Calculations on Pb2Fe2OS2F2 in I4/mmm (at 2 GPa) with LDA yield a total magnetic moment per atom of 0.88 μB/atom.
Measurements on FePt3 (disordered, Fm-3m) find a saturation moment per atom of 1 μB (disordered by plastic deformation, 24.9 at.% Fe). Calculations on intermetallic FePt3 in P4/mmm with PBEsol+SOC yield a total magnetic moment per atom of 0.00 μB/atom.
Calculations on Na2AuCoO4 (sodium gold cobalt oxide) in Cm ((100) biaxial strain, ε = -0.75%) with HSE06 yield a total magnetic moment per atom of 0.00 μB/atom.
Calculations on Cs2VMnF6 (cesium vanadium manganese fluoride) in Fm-3m (at the lattice parameters of Rb2VMnF6) with LAK yield a total magnetic moment per atom of 0.20 μB/atom.